compound, symmetry, theory, volume [Å³/atom]
BiPbCu, F4̄3m, DFT (PBEsol), 25.0
Sn₃HfSSe₇, P3m1, r2SCAN+D3(BJ), 25.6